{"compound": "Ta5N6", "space_group": "P63/mcm", "system": "(10-10) biaxial strain, ε = +3%", "method": "MACE-MPA-0 (machine-learned potential)", "energy relative to the unstrained cell [meV/atom]": 34.23, "mean in-plane stress, positive in tension [GPa]": 15.94}
{"compound": "Bi2TiLa3O9", "space_group": "Cmmm", "method": "WC", "volume [Å³ per atom]": 15}
{"compound": "InSrRbP2", "space_group": "P-4m2", "method": "PET-MAD-S 1.6 (machine-learned potential)", "formation energy [eV per atom]": -0.6}
{"compound": "TaZr", "space_group": "Cmmm", "method": "DFT-LDA", "volume [Å³ per atom]": 19}
{"compound": "L21 AlNi2Mn", "system": "+3% uniaxial strain parallel to [001]", "method": "SevenNet-0 (machine-learned potential)", "energy relative to the unstrained cell [meV/atom]": 0.479, "uniaxial stress, positive in tension [GPa]": 0.387}
{"compound": "NbTaO5", "space_group": "Pm", "system": "+2% [001] uniaxial strain, lateral dimensions fixed", "method": "DFT-LDA", "longest distance from O to its first shell of neighbours [Å]": 2.273}
{"compound": "orthorhombic barium titanate", "method": "GLLB-SC", "calculated smallest direct gap [eV]": 4.706, "measured": "BaTiO3 (P4mm): smallest direct gap = 3.05 eV (298 K, optical absorption)"}
{"compound": "Mo2W2S7Se", "space_group": "Cm", "system": "+1% uniaxial strain parallel to [001]", "method": "MACE-MPA-0+D3(BJ) (machine-learned potential)", "energy relative to the unstrained cell [meV/atom]": 1.311, "uniaxial stress, positive in tension [GPa]": 2.301}
{"compound": "Al4Ni4CoMn", "space_group": "P4mm", "system": "(001) biaxial strain, ε = +3%", "method": "DFT (PBE)", "density of states within about 0.2 eV of the Fermi level [states/eV per atom]": 0.521, "spin polarisation near the Fermi level [%]": -3.68, "largest spin moment on one atom [μB]": 3.301, "energy relative to the unstrained cell [meV/atom]": 11.05, "mean in-plane stress, positive in tension [GPa]": 4.476}
{"compound": "AgSc", "space_group": "Pm-3m", "system": "in the LaAg lattice", "method": "DFT (r2SCAN)", "remark": "without LO-TO splitting", "highest zone-center phonon frequency [cm⁻¹]": 49}
{"compound": "InNi2LiF8", "space_group": "I422", "method": "MACE-MPA-0 (machine-learned potential)", "volume [Å³ per atom]": 11}
{"compound": "HfZrO4", "space_group": "P-4m2", "method": "DFT (PBE)", "lattice constant a [Å]": 3.605, "lattice constant c [Å]": 5.262, "density [g/cm³]": 8.104, "mean distance to the nearest neighbour [Å]": 2.069, "shortest distance from Hf to its first shell of neighbours [Å]": 2.065, "longest distance from Hf to its first shell of neighbours [Å]": 2.065}
{"compound": "ScTlIn2Cl6", "space_group": "Fm-3m", "system": "under 8 GPa pressure", "method": "DFT-LDA", "volume [Å³ per atom]": 25}
{"compound": "ZrTi3O8", "space_group": "P-4m2", "system": "-3.6% biaxial strain in the (110) plane, other dimensions held", "method": "DFT (r2SCAN)", "mean distance to the nearest neighbour [Å]": 1.924, "shortest distance from Ti to its first shell of neighbours [Å]": 1.911, "longest distance from Ti to its first shell of neighbours [Å]": 1.950}
{"compound": "TaTiCN", "space_group": "P4/mmm", "method": "DFT (r2SCAN)", "volume [Å³ per atom]": 10}
{"compound": "fluorite PrO2", "space_group": "Fm-3m", "method": "DFT-LDA", "density of states within about 0.2 eV of the Fermi level [states/eV per atom]": 2.757, "mean Fermi velocity [10⁵ m/s]": 0.404, "spin polarisation near the Fermi level [%]": 100, "largest spin moment on one atom [μB]": 1.130, "measured": "ordered moment = 0.6 μB (for Pr, low temperature, approximate value)"}